Formula, Space group, Functional, Cell volume per atom [Å³ per atom]
cubic ScRhS, "F-43m, #216", SCAN+rVV10, 17
orthorhombic Y2AuGe, "Amm2, #38", HSE06, 24